Simulation summary

1. elementary step Ir(cyclo[C(CH$_2$)CHCHCHCH])(ads) → Ir(ads) + cyclo[C(CH$_2$)CHCHCHCH](ads) on the Ir(100) surface: RPBE//rev-vdW-DF2 (remark: an adsorbate's ring lies on the surface, and has nearly left its metal) activation barrier from the adsorbed reactant 1.56 eV